Calculated properties

| crystal | space group | system | method | remark | result |
|---|---|---|---|---|---|
| Ga4Se3S | C2/m | 2D sheet, 2-layer slab | rVV10 | - | mean electron mass 0.14 electron masses |
| Ba2AuO2I | R-3m | (11-20) surface, 10.8 Å film | rev-vdW-DF2 | - | electron affinity 2.24 eV |
| Ag2GaGeTe4 | I-4 | neutral vacancy on the gallium sublattice, supercell of 32 atoms | DFT-LDA | - | density of states within about 0.4 eV of the Fermi level 0.276 states/eV per atom |
| Tl2PdCl3Br | Amm2 | - | DFT (r2SCAN) | - | lattice constant a 4.233 Å; lattice constant b 10.46 Å; lattice constant c 10.06 Å |
| CrMn2Ni | Fm-3m | - | DFT (PBEsol) | doubtful | density of states within about 0.2 eV of the Fermi level 1.123 states/eV per atom; mean Fermi velocity 1.962 10⁵ m/s; spin polarisation near the Fermi level -55.73 %; shear modulus (Hill average) 54.71 GPa; Young's modulus (Hill average) 149.1 GPa; elastic constant C11 200.1 GPa |
| germanium diiodide | R-3m | 2D sheet, 1 layer thick | r2SCAN+rVV10 | - | ionization potential 6.02 eV |
| MgSc2Pd3 | P4/mmm | - | DFT (PBEsol) | - | theoretical band gap 0.00 eV |
| TaMo3Se6Te2 | P1 | neutral molybdenum self-interstitial, supercell of 24 atoms | HSE12s | doubtful: the cells may differ in a second way, such as a distortion that only some of them made, so their differences needn't come from the stated change | density of states within about 0.4 eV of the Fermi level 0.147 states/eV per atom |
| SrPdIn4 | P2_1/m | - | hybrid DFT (HSE06) | - | theoretical band gap 0.00 eV |
| YScPt2 | Fm-3m | - | DFT-LDA | - | density of states within about 0.4 eV of the Fermi level 0.630 states/eV per atom |
| Cu8Zn4Sn4TeS11Se4 | P1 | - | hybrid DFT (HSE06) | - | lattice constant a 7.880 Å; lattice constant b 10.39 Å; lattice constant c 10.40 Å |
| Y6MoO12 | R-3 | Ti substituting for Y, 1 in 12 | DFT (PBEsol) | - | theoretical widest gap near the Fermi level 2.336 eV; theoretical gap between filled and empty levels 0.000 eV |